Task: estimate the transition-state theory on r2SCAN+rVV10 result for the etch step H2O2(g) → H2O (near the surface, with no covalent bond to it) + O (on the site's own Si and its neighbour Si), with the surface's Si-Si (the named bond) parted (the first reaction of H2O2 near the Si-Si dimer bond of (*Si)2(*SiH)Si(OH)) on H-terminated Si(100)-(2×1), one H per dimer atom (1.18 nm² surface cell) (remark: this method missed its lab check on barriers; another bond may react more easily).
Answer: common logarithm of the reaction frequency per free site in s⁻¹ at 25 °C, gas supplied at 1 Torr -2.3, common logarithm of the reaction frequency per free site in s⁻¹ at 250 °C, gas supplied at 1 Torr -0.7, common logarithm of the reaction frequency per free site in s⁻¹ at 600 °C, gas supplied at 1 Torr 0.4, log10 of the kinetic constant in s⁻¹ for the adsorbed molecule passing over the barrier at 25 °C 2.0, log10 of the kinetic constant in s⁻¹ for the adsorbed molecule passing over the barrier at 250 °C 6.2 and log10 of the kinetic constant in s⁻¹ for the adsorbed molecule passing over the barrier at 600 °C 8.4

Task: estimate the transition-state theory on ωB97M-V//r2SCAN+rVV10 result for the reaction O-HfI3* + H2S → O-HfI2(SH)* + HI (co-reactant's ligand exchange; following O-H* + HfI4 → O-HfI3* + HI; the grafted Hf is bonded to one O and one OH of the surface) on α-cristobalite SiO$_2$(101) surface with a single-silanol density of 4.9 nm⁻² (1.63 nm² surface cell) (remark: r2SCAN+rVV10 missed its lab check on barriers; the products lie above the transition state).
Answer: log10 of the number of barrier crossings per second per free site from the gas at 1 Torr, 100 °C -7.4, log10 of the number of barrier crossings per second per free site from the gas at 1 Torr, 200 °C -5.6, log10 of the number of barrier crossings per second per free site from the gas at 1 Torr, 300 °C -4.4, log10 of the number of barrier crossings per second per free site from the gas at 1 Torr, 400 °C -3.5, log10[k(100 °C)/s⁻¹], starting from the adsorbed state -2.9 and log10[k(200 °C)/s⁻¹], starting from the adsorbed state 0.1

Task: estimate the transition-state theory on HSE06-D3(BJ)//r2SCAN+rVV10 result for the reaction Ge2H6(g) → GeH3* + GeH3* (dissociative adsorption) at the two atoms of one dimer (bare Ge and bare Ge) on otherwise Cl-covered Ge(001) with a (2×1) reconstruction (2.56 nm² surface cell) (remark: r2SCAN+rVV10 missed its lab check on barriers; a lower path may exist).
Answer: log10 of the number of barrier crossings per second per free site from the gas at 1 Torr, 300 °C 0.8, log10 of the number of barrier crossings per second per free site from the gas at 1 Torr, 400 °C 1.0, log10 of the number of barrier crossings per second per free site from the gas at 1 Torr, 500 °C 1.1, log10[k(300 °C)/s⁻¹], starting from the adsorbed state 3.6, log10[k(400 °C)/s⁻¹], starting from the adsorbed state 4.9 and log10[k(500 °C)/s⁻¹], starting from the adsorbed state 5.9

Task: estimate the transition-state theory on HSE06-D3(BJ)//r2SCAN+rVV10 result for the reaction GeCl2(g) + Cl* → GeCl3* (insertion in a surface bond) at a surface Ge atom next to Ge on Cl-covered Si(001)-2×1 (2.36 nm² cell) (remark: not checked against measurements).
Answer: log10 of the number of barrier crossings per second per free site from the gas at 1 Torr, 400 °C -1.1, log10 of the number of barrier crossings per second per free site from the gas at 1 Torr, 600 °C -0.6, log10 of the number of barrier crossings per second per free site from the gas at 1 Torr, 800 °C -0.2, log10 of the number of barrier crossings per second per free site from the gas at 1 Torr, 1000 °C 0.1, log10[k(400 °C)/s⁻¹], starting from the adsorbed state 6.8 and log10[k(600 °C)/s⁻¹], starting from the adsorbed state 7.9

Task: estimate the transition-state theory on HSE06-D3(BJ)//r2SCAN+rVV10 result for the etch step NF3(g) → F (on 1 Ti) + NF2 (on 1 Ti), where the NF2 is held only through its F, with no bond from its N to the surface (NF3 breaking its N-F bond) on tetragonal SrTiO$_3$(001) (clean, TiO$_2$-terminated) (1.21 nm² surface cell) (remark: not checked against measurements).
Answer: common logarithm of the reaction frequency per free site in s⁻¹ at 25 °C, gas supplied at 1 Torr -5.1, common logarithm of the reaction frequency per free site in s⁻¹ at 250 °C, gas supplied at 1 Torr -1.8, common logarithm of the reaction frequency per free site in s⁻¹ at 600 °C, gas supplied at 1 Torr 0.2, log10 of the kinetic constant in s⁻¹ for the adsorbed molecule passing over the barrier at 25 °C 0.0, log10 of the kinetic constant in s⁻¹ for the adsorbed molecule passing over the barrier at 250 °C 5.8 and log10 of the kinetic constant in s⁻¹ for the adsorbed molecule passing over the barrier at 600 °C 8.9

Q: What does transition-state theory on r2SCAN+rVV10 give for the etch step (*N)2Si(OH)2 + HCOOH(g) → (*N)Si(OCHO)(OH)2 + *NH (HCOOH breaking the Si-N back bond; once the site has reacted with 1 H2O; the site also has a dative bond to *NH2) on β-phase Si$_3$N$_4$(0001) with mixed surface termination, 6.0 NH$_2$ plus 6.0 NH per nm² (1.50 nm² surface cell) (remark: this method missed its lab check on barriers)?
A: The common logarithm of the reaction frequency per free site in s⁻¹ at 250 °C, gas supplied at 1 Torr is -19.8, the common logarithm of the reaction frequency per free site in s⁻¹ at 600 °C, gas supplied at 1 Torr is -11.6, the log10 of the kinetic constant in s⁻¹ for the adsorbed molecule passing over the barrier at 25 °C is -35.6, the log10 of the kinetic constant in s⁻¹ for the adsorbed molecule passing over the barrier at 250 °C is -15.3 and the log10 of the kinetic constant in s⁻¹ for the adsorbed molecule passing over the barrier at 600 °C is -4.5.

Task: estimate the transition-state theory on HSE06-D3(BJ)//r2SCAN+rVV10 result for the reaction CH3Cl(g) → CH3* + Cl* (dissociative adsorption; CH3 goes to the C atom and Cl to the Si atom) at an atom of a step's edge and a top atom bonded to it (bare C and bare Si) on otherwise H-covered 4H-SiC(0001) with bilayer steps (2.62 nm² cell) (remark: r2SCAN+rVV10 missed its lab check on barriers).
Answer: log10 of the number of barrier crossings per second per free site from the gas at 1 Torr, 1100 °C 3.1, log10 of the number of barrier crossings per second per free site from the gas at 1 Torr, 1350 °C 3.3, log10 of the number of barrier crossings per second per free site from the gas at 1 Torr, 1600 °C 3.5, log10[k(1100 °C)/s⁻¹], starting from the adsorbed state 10.4, log10[k(1350 °C)/s⁻¹], starting from the adsorbed state 11.0 and log10[k(1600 °C)/s⁻¹], starting from the adsorbed state 11.4

Q: What does transition-state theory on r2SCAN+rVV10 give for the reaction PH3(g) + CH3* → PH2* + CH4(g) (exchange with a surface group; the molecule's H atom bonds to the surface group's C atom, and the rest of the molecule stays on the surface) at a surface Ga atom at the trench's edge on otherwise clean GaAs(001)-β2(2×4) surface (co-adsorbed H on an adjacent As, slab supercell with 2.55 nm² surface area per side) (remark: not checked against measurements)?
A: The log10 of the number of barrier crossings per second per free site from the gas at 1 Torr, 400 °C is -3.6, the log10 of the number of barrier crossings per second per free site from the gas at 1 Torr, 550 °C is -2.5, the log10 of the number of barrier crossings per second per free site from the gas at 1 Torr, 700 °C is -1.7, the log10[k(400 °C)/s⁻¹], starting from the adsorbed state is 1.1, the log10[k(550 °C)/s⁻¹], starting from the adsorbed state is 3.1 and the log10[k(700 °C)/s⁻¹], starting from the adsorbed state is 4.5.

Task: estimate the transition-state theory on rev-vdW-DF2//r2SCAN+rVV10 result for the etch step *AlCl + HCl(g) → *AlCl-Cl + H (on 1 O) (HCl splitting its H-Cl bond; once the site has reacted with 1 HCl) on bare (0001) face of alpha-phase Al$_2$O$_3$ (1.37 nm² surface cell) (remark: not checked against measurements; a barrierless path may exist).
Answer: common logarithm of the reaction frequency per free site in s⁻¹ at 250 °C, gas supplied at 1 Torr 2.3, common logarithm of the reaction frequency per free site in s⁻¹ at 600 °C, gas supplied at 1 Torr 2.3, log10 of the kinetic constant in s⁻¹ for the adsorbed molecule passing over the barrier at 25 °C -0.9, log10 of the kinetic constant in s⁻¹ for the adsorbed molecule passing over the barrier at 250 °C 4.7 and log10 of the kinetic constant in s⁻¹ for the adsorbed molecule passing over the barrier at 600 °C 7.7

Task: estimate the transition-state theory on HSE06-D3(BJ)//r2SCAN+rVV10 result for the reaction AsH3(g) → AsH2* + H* (dissociative adsorption; AsH2 goes to the Si atom and H to the Sb atom) at the two atoms of one dimer (bare Si and bare Sb) on 2×1-reconstructed clean Si(001) (2.36 nm² surface cell) (remark: r2SCAN+rVV10 missed its lab check on barriers; a barrierless path may exist; a lower path may exist; its electronic state is in doubt).
Answer: log10 of the number of barrier crossings per second per free site from the gas at 1 Torr, 400 °C 1.4, log10 of the number of barrier crossings per second per free site from the gas at 1 Torr, 600 °C 1.8, log10 of the number of barrier crossings per second per free site from the gas at 1 Torr, 800 °C 2.2 and log10 of the number of barrier crossings per second per free site from the gas at 1 Torr, 1000 °C 2.4

Task: estimate the transition-state theory on HSE06-D3(BJ)//r2SCAN+rVV10 result for the reaction AsH3(g) → AsH2* + H* (dissociative adsorption; AsH2 goes to the In atom and H to the P atom) at two bonded surface atoms (bare In and bare P) on clean InP(110) (1.47 nm² cell) (remark: r2SCAN+rVV10 missed its lab check on barriers).
Answer: log10 of the number of barrier crossings per second per free site from the gas at 1 Torr and 400 °C 0.3, log10 of the number of barrier crossings per second per free site from the gas at 1 Torr and 550 °C 0.8, log10 of the number of barrier crossings per second per free site from the gas at 1 Torr and 700 °C 1.2, base-10 log of the elementary-step rate constant, in s⁻¹, from the adsorbed initial state at 400 °C 4.5, base-10 log of the elementary-step rate constant, in s⁻¹, from the adsorbed initial state at 550 °C 6.0 and base-10 log of the elementary-step rate constant, in s⁻¹, from the adsorbed initial state at 700 °C 6.9

Task: estimate the transition-state theory on HSE06-D3(BJ)//r2SCAN+rVV10 result for the reaction SiH2Cl2(g) → SiHCl2* + H* (dissociative adsorption; SiHCl2 goes to the P atom and H to the Ge atom) at the two atoms of one dimer (bare Ge and bare P) on clean Ge(001)-2×1 (2.56 nm² cell) (remark: r2SCAN+rVV10 missed its lab check on barriers; its electronic state is in doubt).
Answer: log10 of the number of barrier crossings per second per free site from the gas at 1 Torr, 300 °C 2.6, log10 of the number of barrier crossings per second per free site from the gas at 1 Torr, 400 °C 2.3 and log10 of the number of barrier crossings per second per free site from the gas at 1 Torr, 500 °C 2.2